Simulation summary

Task: estimate the HISS result for NbW2TiC2 (space group Pm).
Answer: mean atomic volume 12.6 Å³/atom